DFT results

An O atom (bonded to 1 In and 2 Zn; 3.63 Å from the defect) at an O vacancy (charge 0; the missing O was bonded to 2 Ga and 1 Zn; nearest metals Ga at 1.7 Å, Ga at 1.8 Å, Zn at 1.9 Å, Zn at 2.9 Å and Zn at 3.6 Å) in low-density a-InGaZnO4 (ρ = 5.24 g/cm³) was studied in HSE06 on r²SCAN geometries (remark: such values missed their lab check; a learned potential made the glass), where its quadrupole coupling C_Q of ¹⁷O equals 4.26 MHz.